First-principles data

Compound  Space group  Case  Theory  Remark  Result
In₄GaN₅ (indium gallium nitride)  #4  (103̄) face  r2SCAN  -  ionization energy 5.31 eV
Pbcn Mo2C(010) on F-43m BAs(110)  -  -  r2SCAN+rVV10  -  shortest distance across 1.60 Å; interface dipole -0.924 eV
film of Fm3̄m tin telluride (100) on Fm3̄m sodium iodide (100)  -  -  r2SCAN+rVV10 with HSE06 band edges  -  valence offset (film less substrate) 2.40 eV; conduction offset (film less substrate) -1.81 eV
Pm3̄m TmAu(110) on Fd3̄m zinc chromite (110)  -  -  r2SCAN+rVV10  this method failed a lab check: work of separation  work of separation 3.25 J/m²